Simulation summary

Calculations on thermal ALD of PtSi on Si-terminated PtSi(011) (axes b < a < c) from Pt(MeCp)(CH3)3, then SiHCl3, then H2 (doses: 10 Pa for 2 s then 100 Pa for 10 s then 100 Pa for 10 s, with 5 s purges) with a mean-field microkinetic model on optB88-vdW//rev-vdW-DF2 (worse than guessing on published processes) (remark: this model missed its lab check; growth from the precursor alone may be false; the model has no sink for the precursor's carbon, so any that stays limits growth; saturation is unsure, as dense layers rebuild the surface; no growth of PtSi, with solid C favoured; that may be false, as this functional puts deposition too far uphill) yield a net Pt atom uptake per ALD cycle at 300 °C of 0.00 atoms/nm² and a net Si atom uptake per ALD cycle at 300 °C of 0.00 atoms/nm².